First-principles data

crystal; space group; theory; formation enthalpy [eV atom⁻¹]
KHfBr2Cl; Cmcm; r²SCAN; -1.58
NaMg2AlSe4; I-42m; PET-MAD-S 1.6 (machine-learned potential); -1.34